{"compound": "4H-carborundum", "system": "fluorine incorporated on the carbon sublattice next to a carbon-on-silicon antisite, 4H polytype, charge 0, spin 1/2, on the hexagonal site of Si and the quasi-cubic site of C, about Cs symmetry", "method": "r²SCAN on HSE06 geometries", "total spin population on the C atoms [electrons]": 0.74, "total spin population on the F atoms [electrons]": 0.01, "total spin population on the Si atoms [electrons]": 0.25}